Calculated properties

Crystal; Space group; Case; Method; Remark; Result
film of skutterudite IrSb3(110) on cubic perovskite RbCaF3(110); -; -; r2SCAN+rVV10 with HSE06 band edges; -; "VBM of the film relative to the substrate 5.78 eV; CBM of the film relative to the substrate -2.25 eV"
RbPO3 (rubidium polyphosphate); No. 14; p-type transport; HSE06 + SOC; The holes are so heavy that they may hop rather than move in bands, which the calculation assumes; highest power factor normalised by the relaxation time at room temperature 5.7 ×10¹⁰ W/(m K² s)
Hf3ZrO8; I-42m; Nb on Hf's site, site 2a at 0 0 0; r2SCAN with HSE06 band edges; -; "(+/0) thermodynamic transition level above the valence band edge 4.23 eV; donor ionization energy (+/0) 1.93 eV; (0/-) thermodynamic transition level below the conduction band edge 1.54 eV"
TiPdZn; No. 129; -; r2SCAN; -; number of interstitial electrons per formula unit 0.07
Ge3As2Te6; R-3m; electrons; r2SCAN + SOC; The undoped crystal's own electrons and holes change the coefficient by 10 μV/K or more up to 10¹⁸ per cm³ at 300 K, up to 10²⁰ at 600 K and up to 10²⁰ at 900 K, and the second set's often at heavier doping and lower temperature too. Those values, of which some even have their sign reversed, hang on the gap, and on giving electrons and holes the same relaxation time. r2SCAN usually makes a gap too narrow; "300 K Seebeck coefficient when doped to 1e+18 carriers per cubic centimeter -145 μV/K; 300 K Seebeck coefficient when doped to 1e+19 carriers per cubic centimeter -246 μV/K; 300 K Seebeck coefficient when doped to 1e+20 carriers per cubic centimeter -115 μV/K; 300 K Seebeck coefficient when doped to 1e+21 carriers per cubic centimeter -69 μV/K"
SrVO2(SeO3)F; No. 61; substitutional Cl on the O site (Cl_O), site 8c at 0.13 0.61 0.39; HSE06; -; (0/-) thermodynamic transition level below the conduction band edge 0.99 eV
La2AuAl7; No. 115; -; r2SCAN; -; "EFG tensor eigenvalue Vzz for Au -13.4 ×10²¹ V/m²; EFG asymmetry parameter η at the Au site 0.00"
Y8PtAs3Se4; No. 166; -; r2SCAN; -; C11 115 GPa
rhombohedral lanthanum aluminum oxide; No. 167; Si–N complex (Si_Al–N_O); HSE06; -; "(4+/+) thermodynamic transition level above the valence band edge 1.26 eV; (4+/+) thermodynamic transition level below the conduction band edge 4.20 eV; (+/0) thermodynamic transition level above the valence band edge 1.72 eV; donor ionization energy (+/0) 3.75 eV"
Sr3MgPdO6; No. 167; p-type transport; HSE06 + SOC; -; "900 K Seebeck coefficient when doped to 1e+18 carriers per cubic centimeter 823 μV/K; 900 K Seebeck coefficient when doped to 1e+19 carriers per cubic centimeter 624 μV/K; 900 K Seebeck coefficient when doped to 1e+20 carriers per cubic centimeter 426 μV/K; 900 K Seebeck coefficient when doped to 1e+21 carriers per cubic centimeter 230 μV/K"
Mg2CdZn2Se5; Imm2; -; r2SCAN+rVV10; -; "Mg RMS displacement per axis at 298 K 0.123 Å; Cd RMS displacement per axis at 298 K 0.134 Å; Zn RMS displacement per axis at 298 K 0.124 Å; Se RMS displacement per axis at 298 K 0.112 Å"
TmIrGe; No. 62; -; r2SCAN; -; "EFG tensor eigenvalue Vzz for Ir -14.0 ×10²¹ V/m²; EFG asymmetry parameter η at the Ir site 1; Ir NQCC (absolute value) 276 MHz; highest NQR transition frequency for Ir 159 MHz"